Simulation summary

reaction AlH(CH$_3$)$_2$Br* → AlH(CH$_3$)Br* + CH$_3$* on Al-terminated γ-TiAl(110) / harmonic transition-state theory on r2SCAN+rVV10//rev-vdW-DF2 (remark: the same calculation in rev-vdW-DF2 missed its lab check on barriers; the slab's lower magnetic state isn't used; further bonds break past the saddle) / log10(k$_{rev}$/s⁻¹) at 300 °C, per site at unit coverages: 9.1
amorphous Al$_2$O$_3$/amorphous InGaZn$_4$O$_7$ heterostructure, O vacancy with 2 N in place of 2 O beside it (charge +3; spin moment 1 μB; 1.3 Å into the amorphous Al2O3 from the interface; nearest its centre are Al at 1.2 Å, N at 1.6 Å and N at 1.9 Å) in a stack / PBEsol on HSE06 geometries (remark: atoms' shifts narrowly missed their lab check; one small model of the interface; includes a wider rearrangement of the stack; atoms move off their sites) / defect-induced initial-state Al 2p core-level shift for one atom 1.2 Å from the defect center: 0.50 eV / defect-induced initial-state O 1s core-level shift for one atom 2.3 Å from the defect center: 1.21 eV / defect-induced initial-state Ga 2p core-level shift for one atom 2.6 Å from the defect center: -0.16 eV / defect-induced ΔE$_B$(O 1s) (initial state, one atom 2.7 Å from the defect center, 3rd highest of 3 distinct values there): 0.67 eV / change in O 1s binding energy on introducing the defect (initial-state model, single-atom value, 2nd highest among 3 kinds of site 2.7 Å from the defect centre): 1.37 eV / initial-state contribution to the defect-induced O 1s binding-energy shift ΔE$_B$ of an individual atom 2.7 Å from the defect center (algebraically largest of 3 distinct shifts at that distance): 2.60 eV
antipolar orthorhombic (Pbca) HfO2 with Y on 6.25% of the cation sites and Ta on 6.25% of the cation sites, stress-free, one quasi-random Hf28Y2Ta2O64 cell / r2SCAN+rVV10 / Bader charge of Y (average): 2.25 e / Bader charge of Hf (average): 2.73 e / Bader charge of Ta (average): 3.05 e / Bader charge of O (average): -1.36 e
SiCl$_3$OC(CH$_3$)(CHC(CH$_3$)(O))/CoSi$_2$(111) (Si-terminated) / rev-vdW-DF2 (remark: a lower, chelated state may have been missed) / longest Si-Cl bond length in the adsorbate: 2.05 Å
oxygen interstitial (O_i) in a-In-Ga-Zn-O with In:Ga:Zn = 1:2:1, site forming a peroxide in charge state 0, one O bonded to Ga (1.87 Å) and Zn (2.22 Å), the other to Zn (1.96 Å) and In (2.15 Å) / HSE06 (remark: a learned potential made the glass; not checked against measurements, and a related check on crystals missed; one site in one model) / (0/2−) CTL above the VBM: 1.79 eV
one Cr atom on free-standing pristine monolayer 1H-WS2 / r2SCAN+rVV10 (remark: this method missed its lab check) / adsorption energy at the most stable site, relative to the isolated atom (positive = bound): 1.04 eV / transition-state energy for penetration relative to the free atom: 2.60 eV / energy relative to bulk Cr at its deepest site: 2.71 eV / saddle-point energy for Cr permeation through the sheet, relative to bulk Cr: 6.35 eV
gas-phase reaction SiBr4 + H2S → SiBr3(SH) + HBr / transition-state theory on ωB97M(2)//PBE0-D3(BJ) (remark: not checked against measurements; the barrier from the reactants' complex may be much higher) / log10(k$_{obs}$/s⁻¹) under pseudo-first-order conditions, 100 Pa co-reactant, 200 °C: -14.1 / log10(k$_{obs}$/s⁻¹) under pseudo-first-order conditions, 100 Pa co-reactant, 300 °C: -11.1 / log10(k$_{obs}$/s⁻¹) under pseudo-first-order conditions, 100 Pa co-reactant, 400 °C: -8.9
model SiOCH: methylated a-SiO$_2$, 2.8 Si-CH$_3$ nm⁻², 1.4 OH nm⁻², inhibitor layer of bis(dimethylamino)dimethylsilane (bound by SiMe2(NMe2)2 + H* → SiC4H12N* + C2H7N), supercell area of 1.45 nm² / HSE06-D3(BJ)//r2SCAN+rVV10 (remark: r2SCAN+rVV10 missed its lab check on layers' densities and losses; another form might fill its gaps; one patch of a glass that a learned potential made; the slab may have a lower form) / maximum coverage before sites run out or added molecules gain over 0.5 eV less than the first: 0.7 molecules per nm²